r²SCAN+rVV10 gives Cs2SrGeCl6 (Fm-3m) a formation energy per atom of -2.11 eV atom⁻¹.
r²SCAN+rVV10 predicts that CsHgI (P-3m1) has a formation energy per atom of -1.04 eV atom⁻¹.
r²SCAN+rVV10 predicts that C10H13NO (P21) has a formation energy per atom of -0.18 eV atom⁻¹.
r2SCAN predicts that the titanium vanadium boride TiV2B (Cmcm, #63) has a formation energy per atom of -0.40 eV atom⁻¹.
r2SCAN predicts that RuPdAl2 intermetallic (P4/mmm, #123) has a formation energy per atom of -0.90 eV atom⁻¹.
r2SCAN gives the yttrium palladium phosphide Y4Pd12P (Im-3m, #229) a formation energy per atom of -0.93 eV atom⁻¹.
r2SCAN predicts that the barium copper fluoride BaCu2F8 (I422, #97) has a formation energy per atom of -2.30 eV atom⁻¹.
r2SCAN gives the calcium magnesium scandium selenide Ca3MgSc3Se8 (R-3m, #166) a formation energy per atom of -2.00 eV atom⁻¹.
r²SCAN+U predicts that BaMnNpO5 (C2/c) has a formation energy per atom of -3.00 eV atom⁻¹.
r2SCAN gives TiMo intermetallic (Cmmm, #65) a formation energy per atom of -0.06 eV atom⁻¹.
r2SCAN predicts that Sr2Sn intermetallic (Pnma, #62) has a formation energy per atom of -0.75 eV atom⁻¹.
r2SCAN predicts that ZrTaCo4 intermetallic (F-43m, #216) has a formation energy per atom of -0.12 eV atom⁻¹.